## amorphous SiO2 with 4.1 OH per nm², band of the antisymmetric C-H stretch of CH3 bonded to N (the 3rd highest in wavenumber of 3 such; 2 modes per cell) at the reacting site after the step O-H* + O-Hf(C5H5)(NMe2)2* → (O)2Hf(C5H5)(NMe2)* + HNMe2 (earlier: HfCp(NMe2)3 binds at O-H and loses NMe2 as HNMe2), 1.5 nm² cell
PBEsol results
remark: one small patch, and a learned potential made the glass; the product may have lower forms
mean length of the bonds involved in the stretch: 1.109 Å

## Si(110) covered with hydrogen except at the reacting site, band of the antisymmetric Si-H stretch of SiH2 bonded to C and Si (one mode per cell) at the reacting site before the step SiH2CH3* → SiH* + CH4(g) (at two bonded surface atoms (Si-SiH2CH3 and Si-H)), cell covering 1.3 square nanometres
r2SCAN+rVV10 results
mean length of the bonds involved in the stretch: 1.486 Å
longitudinal interatomic force constant (Cartesian IFC) of the bond: 16.4 eV/Å²